[GGA-PBEsol] ordered Cd0.25Zn0.75O in Pm, monoclinic: length of lattice vector a = 5.354 Å, b-axis lattice constant = 3.291 Å, lattice parameter c = 5.786 Å, crystal density = 6.068 g/cm^3, mean NN distance = 1.986 Å, average bond length from Cd to its 4 closest atoms = 2.162 Å